Computed values

crystal & case & method & remark & result \\
\hline
nitrogen vacancy near the interface of (1-100)-oriented GaN with SiO$_{2}$ & 6.2 Å into the GaN from interface 1, total charge +2, reaction: H in the N vacancy → the vacancy + H on a nearby anion & r2SCAN + transition-state theory with a kT/h prefactor & one path at one site in one model; a higher saddle may be missing; not checked against measurements & log10 of the zero-point-corrected forward rate per second (at 125 °C) -14.8; log10 of the zero-point-corrected forward rate per second (at 400 °C) -3.2; log10 of the zero-point-corrected reverse rate per second (at 125 °C) 2.2; log10 of the zero-point-corrected reverse rate per second (at 400 °C) 6.8 \\
(101) surface of α-cristobalite SiO$_{2}$ with 4.9 Q³ silanols/nm² & band of the Si-O stretch of O bonded to Hf and Si (mixed with the rock of CH3 bonded to C; one mode per cell) at the reacting site after the step O-HfCl3* + iPrOH → O-HfCl2(OiPr)* + HCl (earlier: HfCl4 binds at O-H and loses Cl as HCl), A$_{cell}$ = 1.6 nm² & rev-vdW-DF2 & such values missed their lab check in r2SCAN+rVV10; the product may have lower forms & harmonic wavenumber 1024 cm-1 \\
a-In–Ga–Zn–O with cation ratio In:Ga:Zn = 2:3:1 & O atom (of those within 4 Å) whose 1s level changes most at an O vacancy holding one H (charge +1) & r²SCAN & such values missed their lab check; a learned potential made the glass; some sites include a lasting rearrangement of the glass & size of the quadrupole coupling C_Q of ¹⁷O (mean over 24 sites) 4.35 MHz; size of the quadrupole coupling C_Q of ¹⁷O (lowest of 24 sites) 1.69 MHz; size of the quadrupole coupling C_Q of ¹⁷O (highest of 24 sites) 6.67 MHz; scatter (1σ) of the size of the quadrupole coupling C_Q of ¹⁷O (over 24 sites) 1.47 MHz; size of the quadrupole coupling C_Q of ¹⁷O (mean over the 3 sites where it's bonded to 2 Ga and 1 Zn) 5.10 MHz; size of the quadrupole coupling C_Q of ¹⁷O (mean over the 3 sites where it's bonded to 2 In and 1 Ga) 5.23 MHz \\
amorphous ternary oxide containing indium and gallium in a mole ratio of 1 to 5 & O atom (bonded to 3 Ga; 2.92 Å from the defect) at an O vacancy holding one H (charge +1; as H on metal; the missing O was bonded to 1 In and 2 Ga; nearest metals Ga at 1.6 Å, In at 2.3 Å, Ga at 2.7 Å, Ga at 2.9 Å and Ga at 3.2 Å) & r²SCAN & such values missed their lab check; a learned potential made the glass; includes a lasting rearrangement of the glass & quadrupole coupling C_Q of ¹⁷O 5.44 MHz; field-gradient asymmetry η 0.07 \\
a-GeSe$_{2}$ & one HF molecule, at one cell's bottleneck, in a ring of 10 Ge and 10 Se atoms, centred 2.55 Å from the nearest atom of the undisturbed glass, closest contact H to Se 2.11 Å & r2SCAN+rVV10 & a learned potential made the glass & length of the hop over the barrier 4.2 Å; largest net move of an atom of the glass in the hop over the barrier 0.6 Å; barrier of that single hop from its shallower side (at coarser settings) 0.15 eV; barrier of that single hop from its deeper side (at coarser settings) 0.31 eV \\
nitrided SiO$_{2}$ on (001) silicon & added S atom (bonded to 2 Si at 2.12 to 2.16 Å with an angle of 110°; 0.4 Å into the Si from the interface) at a regular Si-Si bond with added S (charge 0; 0.9 Å into the Si from the interface) in a stack & HSE & one small model of the interface & intrinsic-atomic-orbital (IAO) charge of S (ground state) -0.40 e \\
sinoite (Si$_{2}$N$_{2}$O) & $\mathrm{N_{O}}$–$\mathrm{N_{O}}$ complex, Q = -1, S = 1/2, point group ~Cs & HSE & this charge is never the stable one & net spin on all the N atoms 0.98 electrons; net spin on all the O atoms 0.01 electrons; net spin on all the Si atoms 0.01 electrons \\
a-In–Ga–Zn–O with cation ratio In:Ga:Zn = 1:2:1 & O atom (bonded to 3 In and 1 Ga; to 2 In and 1 Ga without the defect; 2.67 Å from the defect) at an O vacancy with one H 3.9 Å away (charge -1; as H on metal; the missing O was bonded to 1 In and 2 Ga; the metals nearest to the vacant site are In at 1.4 Å, Ga at 1.7 Å, Zn at 2.2 Å, Ga at 2.8 Å and Zn at 3.6 Å) & r²SCAN & not checked against measurements; a learned potential made the glass; metals trap two of the electrons, and in HSE06 such forms are almost never as stable as charge +1; without the cell's charged background, about 0.2 eV higher per unit of positive charge; with the core hole its sign may differ & initial-state O 1s binding-energy shift (relative to its element's mean in the defect-free film) 0.20 eV; initial-state O 1s binding-energy shift (relative to the same atom without the defect) 0.45 eV \\